DFT results

amorphous SiO2 on amorphous InGaZnO4, O atom (bonded to 1 H at 1.01 Å, 1 Zn at 2.09 Å and 2 In at 2.14 to 2.21 Å; bonded to the added H; 2.3 Å into the amorphous InGaZnO4 from the interface) at a Ga vacancy with added 2 H (charge -1; 2.4 Å into the amorphous InGaZnO4 from the interface) in a stack by PBEsol ΔSCF on HSE06 geometries (remark: atoms' shifts narrowly missed their lab check; one small model of the interface; includes a wider rearrangement of the stack; atoms move off their sites) -> O 1s XPS peak shift toward higher binding energy from the average position inside the amorphous InGaZnO<sub>4</sub> before the defect is introduced 0.85 eV, initial-state contribution to the O 1s core-level shift relative to the mean line position inside defect-free amorphous InGaZnO<sub>4</sub> 0.29 eV, final-state contribution to the O 1s core-level shift relative to the mean line inside defect-free amorphous InGaZnO<sub>4</sub> 0.56 eV
Fe_1 on Zr(0001) by RPBE (remark: the same calculation in r2SCAN+rVV10 missed its lab check on barriers; the adatom is metastable, as it's lower once it enters or rearranges the surface; functionals disagree on its spin; the slab's magnetism may be an artefact) -> E<sub>a</sub> for hopping along the fast-diffusion direction 0.231 eV
wurtzite GaN (P6<sub>3</sub>mc), Mg–Be complex (Mg<sub>Ga</sub>–Be<sub>Ga</sub>), net spin 1 μB at charge +1 and 0 μB at charge 0 by r2SCAN (remark: one charge is never the lowest (negative U); the spin is unsure; one charge would lose its carrier to a band; such energies were too low in their lab check) -> vertical transition energy for radiative electron capture, initial charge state +1 1.42 eV, Franck-Condon photoionization energy for hole release from charge +1 0.95 eV
B1 MgO, N substituting for O (N<sub>O</sub>), charge +4, Cs symmetry by RPBE at r²SCAN's lattice -> average distance between the defect N atom and 2 neighboring O atoms 1.415 angstrom
vapor-phase exchange reaction [Sc(N(CH<sub>3</sub>)<sub>2</sub>)3] + Si<sub>2</sub>H<sub>6</sub> → [ScH(N(CH<sub>3</sub>)<sub>2</sub>)2] + CH<sub>3</sub>N(CH<sub>3</sub>)SiH<sub>2</sub>SiH<sub>3</sub> by ωB97X-D3(BJ) -> entropy change from separated reactants to the transition state on the singlet potential energy surface at 298 K and 1 bar -169.3 J/(mol K), zero-point energy of the singlet transition state relative to the separated reactants 7.3 kJ/mol
thulium-doped HfO<sub>2</sub> in the polar Pca2_1 phase, Tm on 6.25% of cation sites with compensating V_O on 1.56% of O sites, stress-free, one quasi-random Hf30Tm2O63 cell, single domain, axis 1 the long one and 3 along the polarization as counted from fluorite by r²SCAN+rVV10 (remark: not checked against measurements) -> elastic stiffness C<sub>44</sub> 92 GPa, elastic stiffness C<sub>55</sub> 88 GPa, elastic stiffness C<sub>66</sub> 126 GPa
H–Si(111) (one Si–H bond per surface Si), band of the bend of SiH bonded to three Si (10 modes per cell) at the reacting site before the step Si-H* + Hf(NEtMe)4 → Si-Hf(NEtMe)3* + HNEtMe, 1.2 nm² cell by r²SCAN+rVV10 (remark: not checked against measurements) -> IR intensity per cell with the field normal to the surface 0.0 km/mol
isolated slab with 6 metal-atom layers built from bulk ferroelectric Pca21 ZrO<sub>2</sub> in the (100) orientation, polar axis c, 1×2 cell, bare, doped with 2 Sc for Zr and 1 O vacancy per 51 Å² cell, dopants in the outermost cation layer by one-shot HSE06 on r²SCAN+rVV10 orbitals and geometries (remark: the same calculation in r2SCAN+rVV10 missed its lab check; the doped film is only metastable; includes a rearrangement of a face with the dopants in the middle) -> ΔE<sub>seg</sub> from the slab center, negative if favorable -0.504 eV per Sc
the gas-phase ligand exchange Hf(N(CH3)2)3Cp + Zn(C2H5)2 → Hf(N(CH3)2)2(C2H5)Cp + Zn(N(CH3)2)(C2H5) by collision-limit rate theory on ωB97M-V//ωB97X-D3(BJ) (remark: not checked against measurements; no saddle was found, and the real rate may be far lower; one step's saddle wasn't found in DFT) -> base-10 logarithm of an upper bound on the probability of reaction per collision (100 °C, high-pressure limit) -8.8, base-10 logarithm of an upper bound on the probability of reaction per collision (200 °C, high-pressure limit) -6.9, base-10 logarithm of an upper bound on the probability of reaction per collision (300 °C, high-pressure limit) -5.6, base-10 logarithm of an upper bound on the probability of reaction per collision (400 °C, high-pressure limit) -4.7
Si<sub>2</sub>Ta (P6<sub>2</sub>22), free-standing 1.61 nm thick (10-10) film, 23 atomic layers, both faces Si-terminated and cut 0.66 Å above the next Si layer, 300 K, current along [1-210] by r2SCAN (remark: not checked against measurements) -> conductance per unit width in the ballistic limit (Fermi energy shifted by -0.2 eV) 4.43 G₀/nm, conductance per unit width in the ballistic limit (Fermi energy shifted by -0.1 eV) 4.55 G₀/nm, conductance per unit width in the ballistic limit (Fermi energy shifted by +0.1 eV) 5.04 G₀/nm, conductance per unit width in the ballistic limit (Fermi energy shifted by +0.2 eV) 4.08 G₀/nm
C<sub>2</sub>SiTi<sub>3</sub> (P6<sub>3</sub>/mmc), Ag substituting for C (Ag<sub>C</sub>) by RPBE on r²SCAN geometries (remark: not checked against measurements) -> Ag impurity formation energy, referenced to bulk Ag and diamond 6.22 eV
a-In–Ga–Zn–O with cation ratio In:Ga:Zn = 2:1:3, O atom (bonded to 3 In and 1 Zn at 2.02 to 2.24 Å), defect-free, quenched sample 4 by r²SCAN with semicore states (remark: such values missed their lab check; a learned potential made the glass) -> C_Q(¹⁷O) 2.15 MHz
3R-MoS<sub>2</sub> (R3m), Sr substituting for Mo (Sr<sub>Mo</sub>) by r²SCAN+rVV10 -> Sr–S nearest-neighbour bond length for charge -1 2.68 angstrom, off-center displacement of Sr (charge state -1) 0.06 angstrom, Sr–S nearest-neighbour bond length for charge -2 2.67 angstrom, off-center displacement of Sr (charge state -2) 0.03 angstrom
the reaction SiCl* + H* → HCl* + Si* on Si-terminated tetragonal WSi2(112) precovered with 14.5 O per nm², 1.24 nm² cell by RPBE//rev-vdW-DF2 (remark: the surface itself rearranges; the layer rearranges into a higher form than its reference, and a lower one may exist; the layer rearranges into a lower form than its reference; the layer has a lower arrangement that the search missed; the barrier may be too high, as the path starts above the reactants' lowest state; may include a further rebuilding of the surface) -> activation energy relative to the separately adsorbed reactants 2.57 eV
SnS-structured monolayer SnSiSSe with Si and Se uppermost and Sn and S lowermost, relaxed from a polar start by PBEsol (remark: not checked against measurements; another form is lower than the polar one) -> valence-band maximum (VBM) vs. vacuum above the slab -4.601 eV, CBM vs. vacuum (top surface) -4.019 eV
HfO<sub>4</sub>Zr (Pc), Ga–F complex (Ga<sub>Hf</sub>–F<sub>O</sub>), polar orthorhombic phase, Hf and Zr in alternate (001) planes, charge -1, spin 1/2, on the O site with 2 Hf and 1 Zr at a mean 2.11 Å, about C1 symmetry, nucleus: Ga with 3 O at 1.97 to 2.00 Å, part of the defect and with the most spin by PBEsol on HSE06 geometries (remark: this charge is never the stable one; the isotropic part lacks core polarization) -> gallium-69 contact hyperfine constant 6673 MHz, Ga-69 dipolar hyperfine constant A<sub>dip</sub> (A∥ = A<sub>iso</sub> + 2A_dip) 35.4 MHz